tetragonal Ni2CuIn (space group P4/mmm) by PET-OMat-S (machine-learned potential) (remark: without LO-TO splitting) → highest optical phonon frequency at Γ 240 cm^-1
orthorhombic La3Ag2NiGa2Sn (space group Imm2) by r2SCAN → density ρ 7.515 g/cc, mean nearest-neighbour (NN) spacing 2.848 Å, lattice constant a 8.411 Å, b lattice parameter 13.25 Å, cell length c 7.528 Å
rhombohedral Sn2Si5C4Ge3 (space group R3m), at 1.5 GPa by TM → N(E) within ~0.4 eV of E_F 0.195 states/eV per atom
orthorhombic Hf3NbO8 (space group Cmmm) by PBEsol → atomic volume 10.6 A^3/atom
tetragonal Rb2CaMgSb2 (space group P-4m2) by LDA (VWN) → effective mass of electrons 0.14 m_e
Ca2NiO4 (space group I4/mmm), spins alternating (001) planes by PBEsol → N(E) within ~0.4 eV of E_F 0.897 states/eV per atom, maximum local spin moment 0.141 Bohr magnetons, relative energy E_rel (FM-initialized state taken as zero) -4.49 meV per Ni atom
In3Ga4P3Sb4 (space group R3m), at 8 GPa by r2SCAN → lattice constant a 4.095 Å, cell length c 71.43 Å, density ρ 5.778 g/cc, mean nearest-neighbour (NN) spacing 2.471 Å, shortest Ga–neighbor distance in the first coordination shell 2.298 Å, d_max from Ga to its first coordination shell 2.570 Å
monoclinic Ag2AlInO4 (space group P2/m) by SCAN → orientationally averaged effective hole mass (harmonic average) 0.740 m_e